[HSE12s] RbNbCl6(11-20) slab (R-3m, no. 166), 4.8 Å film: computed smallest direct gap = 3.700 eV
[HSE06+D3] TeSe2 (C2/m), sheet, 1 layer: computed smallest direct gap = 2.494 eV, hole mass (harmonic mean over directions) = 0.458 m_e
[hybrid DFT (HSE06)] Li3As(0001) slab (P63/mmc, no. 194), 3.9 Å film: computed smallest direct gap = 1.561 eV
[hybrid DFT (HSE06)] anticotunnite Li2S(010) slab, 5.6 Å film: computed smallest direct gap = 4.011 eV
[DFT (PBEsol)] InAl2P2Sb (I-4m2, no. 119): computed smallest direct gap = 0.872 eV
[hybrid DFT (HSE06)] Cu2SiSe3(100) slab (Cmc21, no. 36), 17.2 Å film: computed smallest direct gap = 2.045 eV
[DFT (r2SCAN)] BaSrSi (Pnma): computed smallest direct gap = 0.165 eV
[HSEsol+SOC] La2AuP2O(110) slab (C2/m, no. 12), 4.0 Å film: computed smallest direct gap = 1.949 eV
[TASK] Mo2S2SeTe (C2/m, no. 12): computed smallest direct gap = 1.606 eV
[HISS] CaAuAs(11-20) slab (P63mc, no. 186), 4.4 Å film: computed smallest direct gap = 1.432 eV
[HISS+SOC] Tl2ZrBr6 (R-3), sheet, 2 layers: computed smallest direct gap = 4.072 eV
[HISS] ordered SnS0.5Se1.5 (Cm, no. 8): computed smallest direct gap = 1.885 eV, hole mass (harmonic mean over directions) = 0.467 m_e
[HSE06+D3] ordered Hf0.75Zr0.25S2 (R-3m, no. 166), 2D sheet, 1 layer: computed smallest direct gap = 2.046 eV
[HSEsol] MgWO4 (C2/c, no. 15): computed smallest direct gap = 5.466 eV; vs experiment: MgWO4 (wolframite, P2/c): band gap = 4.06 eV (direct, optical absorption)
[hybrid DFT (HSE06)] IrF3 (R-3c, no. 167): computed smallest direct gap = 3.335 eV
[SOGGA] Rb2PdH4 (I4/mmm), (100) surface, 9.0 Å film: computed smallest direct gap = 2.667 eV